NbVO₅ (niobium vanadium oxide) (No. 8), (010) slab, 7.4 Å film; r²SCAN+rVV10; surface energy 0.6 J m-2
ordered Mg₀.₂Zn₀.₈S (No. 160); DFT (PBE); minimum optical phonon frequency ω_min at the Γ point (imaginary modes negative) 40.68 1/cm
ordered NiGe₀.₅Si₀.₅ (No. 26); revPBE (remark: doubtful: it includes the strain energy of another functional's geometry); E_form -0.3 eV per atom
scheelite hafnium germanate(001) surface, 7.9 Å film; PBE0@PBE; ionisation energy 9.2 eV
BaTiO3 (Amm2), V substituting for Ti, 1 in 6; DFT (PBEsol); total spin magnetic moment of the cell 0.999 μ_B; maximum atom-resolved spin moment 0.722 μ_B
ZnGeAsP (No. 24); DFT (PBE); density ρ 4.619 g/cm³; mean nearest-neighbour distance 2.404 Å; lattice constant a 5.593 Å; b lattice parameter 5.640 Å; c-axis lattice parameter 11.12 Å; average bond length from P to its 4 closest atoms 2.388 Å
HfTiVN₃ (hafnium titanium vanadium nitride) (No. 156), neutral Ti(Hf) center, 24-atom cell; DFT (r2SCAN); electronic DOS in a window of about ±0.4 eV centered on the Fermi energy 0.454 states/eV per atom
Zr₃WRu₂Si₃ (zirconium tungsten ruthenium silicide) (No. 38), (010) slab, 5.9 Å film; DFT (r2SCAN); work function φ 3.9 eV
Hf2TiVO8 (P2/m), neutral O vacancy (next to 1 Hf and 2 V), 24-atom cell; DFT (PBE); mean radial shift ⟨Δr⟩ of the defect's first neighbours (negative if inward) 0.255 Å; maximum host-atom displacement 0.318 Å
LiHS (lithium hydrosulfide) (No. 26); DFT (LDA); calculated max. energy gap near E_F 3.169 eV; calculated HOMO-LUMO gap 3.169 eV
MgBe₂As₂ (magnesium beryllium arsenide) (No. 164), (112̄0) slab, 3.8 Å film; DFT (LDA); calculated smallest direct gap 1.704 eV
HfZrC2 (R-3m); DFT (r2SCAN) (remark: doubtful); electronic DOS in a window of about ±0.4 eV centered on the Fermi energy 0.123 states/eV per atom
Na₂S₃ (sodium trisulfide) (No. 36); r²SCAN+rVV10; V/N 21 Å3/atom
ordered In₀.₄Al₀.₆Sb (No. 160), Si(In) center (site 1 of 2), 25% Si; DFT (PBEsol); lattice constant a 4.459 Å; c-axis lattice parameter 53.40 Å; ⟨d_NN⟩ (dopant site, 4-fold coordination) 2.631 Å; relative variation of the volume per atom -1.892 %
TaSb₂ (tantalum diantimonide) (No. 12), (001) slab, 7.1 Å film; DFT (PBEsol); mean nearest-neighbour distance 2.805 Å; film thickness (nucleus to nucleus) 5.446 Å; shortest interatomic distance 2.788 Å
CuPt-ordered In₀.₅Al₀.₅P(112̄0) surface, 6.0 Å film; PBE0@PBE; electron affinity 4.4 eV
ordered Na₂Mo₀.₅W₀.₅O₄ (No. 216); DFT (PBEsol) (remark: doubtful: it includes the strain energy of another functional's geometry); E_form -2.1 eV per atom
ordered Li₂S₀.₅Se₀.₅ (No. 166), N(S) center, 1 in 4; PBEsol0; calculated max. energy gap near E_F 1.979 eV; calculated HOMO-LUMO gap 1.587 eV; total spin magnetic moment of the cell 1 μ_B; maximum atom-resolved spin moment 0.552 μ_B
TaGeC₂(101̄0) surface (No. 186), 14.1 Å film; DFT (LDA); surface energy 1.9 J m-2
Y₂AlSi₂ (yttrium aluminum silicide) (No. 12), As(Si) center, 1 in 14; DFT (r2SCAN); electronic DOS in a window of about ±0.4 eV centered on the Fermi energy 0.367 states/eV per atom
ZrTiSi2 (P21/m), (010) surface, 3.7 Å film; rVV10; calculated E_gap 0.0 eV
Pb (lead), (001) film, about 7 Å thick, with Ge for the outermost Pb; DFT (r2SCAN); work function φ 4.4 eV
ordered Al₀.₇₅Ga₀.₂₅Te₀.₅Se₀.₂₅S₀.₂₅, sheet; HSE06+D3(BJ); electron affinity 3.5 eV
ordered MgSn₀.₅Si₀.₅N₂ (No. 82), neutral Si(Sn) center, 40-atom cell, from the pure elements; PET-OMat-S (machine-learned potential); E_f -2.8 eV
2H-gallium phosphide, C(P) center, 1 in 18; DFT (PBE); lattice constant a 3.845 Å; c-axis lattice parameter 6.335 Å; ⟨d_NN⟩ (dopant site, 4-fold coordination) 2.044 Å; relative variation of the volume per atom -2.777 %
Na₂Zn₂S₃ (sodium zinc sulfide) (No. 14), (010) slab, 10.6 Å film; DFT (PBEsol); surface energy 0.4 J m-2
Co-Ni compound CoNi (No. 166), (112̄0) slab, 6.1 Å film; MEAM (force field); surface energy 2.0 J m-2
zinc-blende cadmium oxide(110) surface, 9.0 Å film; PBE+D3; ionisation energy 5.6 eV
RuTi, (110) film, about 9 Å thick, with Nb for the outermost Ti; DFT (r2SCAN); work function φ 4.6 eV
HfZr₂N₃ (hafnium zirconium nitride) (No. 164), O(N) center (site 4 of 4), 1 in 18; DFT (PBE); lattice constant a 3.178 Å; c-axis lattice parameter 16.45 Å; ⟨d_NN⟩ (dopant site, 6-fold coordination) 2.328 Å; relative variation of the volume per atom 0.021 %
PbSnSeTe (R3m), (11-20) surface, 4.4 Å film; DFT (PBEsol); electron affinity 3.6 eV
AlNb₂C MAX phase (No. 194), W(Nb) center, 1 in 16; DFT (r2SCAN); lattice constant a 3.100 Å; c-axis lattice parameter 13.90 Å; ⟨d_NN⟩ (dopant site, 3-fold coordination) 2.133 Å; relative variation of the volume per atom -0.675 %